DFT results

compound & system & functional & remark & dissociation energy (T = 0 K) [eV] \\
\hline
gas-phase dissociation YH(vinyl)2⁺ (rearranged) → YH(vinyl)⁺ + C2H3 & - & ωB97M-V//ωB97X-D3(BJ) & not checked against measurements & 3.69 \\
gas-phase dissociation Mo(OEt)⁻ → Mo + OEt⁻ & - & ωB97M-V//ωB97X-D3(BJ) & not checked against measurements & 2.20 \\
ZnFBr⁻(g) → ZnBr⁻(g) + F(g) & - & ωB97M-V//ωB97X-D3(BJ) & not checked against measurements & 3.96 \\
the gas-phase dissociation CuCp(SMe2)⁺ → CuCp + Me2S⁺ & - & ωB97M-V//ωB97X-D3(BJ) & not checked against measurements & 3.26 \\
gas-phase dissociation Pd(allyl)F⁻ → Pd(allyl)⁻ (rearranged) + F & - & ωB97M-V//ωB97X-D3(BJ) & not checked against measurements & 4.83 \\
dissociation of rearranged CHClI2⁺ into CHI2⁺ and Cl in the gas phase & - & ωB97M-V//ωB97X-D3(BJ) & not checked against measurements & 1.78 \\
gas-phase dissociation BH2(OMe)⁺ → BH(OMe)⁺ + H & - & ωB97M-V//ωB97X-D3(BJ) & not checked against measurements & 0.40 \\
gas-phase dissociation TeCl(NMe2)⁻ → Te(NMe2)⁻ + Cl & - & ωB97M-V//ωB97X-D3(BJ) & not checked against measurements & 2.64 \\
gas-phase dissociation SnH2Et2⁻ → SnHEt2 + H⁻ & - & ωB97M-V//ωB97X-D3(BJ) & not checked against measurements; the ion is at best metastable & 1.81 \\
dissociation of gaseous POCl⁺ into PO and Cl⁺ & - & ωB97M-V//ωB97X-D3(BJ) & not checked against measurements & 5.77 \\
gas-phase dissociation Ta(NEt)H3⁻ → TaH3 + NEt⁻ & - & ωB97M-V//ωB97X-D3(BJ) & not checked against measurements & 6.98 \\
gas-phase dissociation CoCp(C2H4)⁺ → Co(C2H4) + Cp⁺ & - & ωB97M-V//ωB97X-D3(BJ) & not checked against measurements; a ground state's spin is unsure; spin-contaminated & 5.56 \\
gas-phase dissociation Ti(SiMe3)Cl3⁺ (rearranged) → Ti(SiMe3)Cl2 + Cl⁺ & - & ωB97M-V//ωB97X-D3(BJ) & not checked against measurements & 10.63 \\
gas-phase dissociation GeCl2(PMe3)⁻ → GeCl(PMe3) + Cl⁻ & - & ωB97M-V//ωB97X-D3(BJ) & not checked against measurements & 1.03 \\
gas-phase dissociation HfEtCl2⁺ (rearranged) → HfCl2 + C2H5⁺ & - & ωB97M-V//ωB97X-D3(BJ) & not checked against measurements & 4.08 \\
gas-phase dissociation AlMe3(NCMe)⁺ → AlMe3⁺ + MeCN & NCMe: acetonitrile & ωB97M-V//ωB97X-D3(BJ) & not checked against measurements & 1.94 \\
SbH2Br⁻(g) → SbHBr⁻(g) + H(g) & - & ωB97M-V//ωB97X-D3(BJ) & not checked against measurements & 2.09 \\
rearranged SeO2Cl⁺ → SeO2 + Cl⁺ (gas phase) & - & ωB97M-V//ωB97X-D3(BJ) & not checked against measurements & 4.02 \\
the gas-phase dissociation MoOS2⁻ → MoS2⁻ + O & - & ωB97M-V//ωB97X-D3(BJ) & not checked against measurements; unsure, as CCSD(T) disagrees & 6.63 \\
gas-phase dissociation SiH3(SMe)⁺ → SiH3⁺ + SMe & - & ωB97M-V//ωB97X-D3(BJ) & not checked against measurements & 2.66 \\
bond cleavage in isolated Zr(NH2)2⁻ giving Zr(NH2)⁻ + NH2 & - & ωB97M-V//ωB97X-D3(BJ) & not checked against measurements & 4.30 \\
gas-phase dissociation HiPr-fmd⁺ → iPr-fmd + H⁺ & parent molecule: N,N'-diisopropylformamidine & ωB97M-V//ωB97X-D3(BJ) & not checked against measurements & 9.67 \\
the gas-phase dissociation In(NCO)⁻ → In⁻ + NCO & - & ωB97M-V//ωB97X-D3(BJ) & not checked against measurements; an atom's spin-orbit lowering may be too small & 4.51 \\
the gas-phase dissociation Sn(SH)3⁺ → Sn(SH)2⁺ + SH & - & ωB97M-V//ωB97X-D3(BJ) & not checked against measurements & 2.87 \\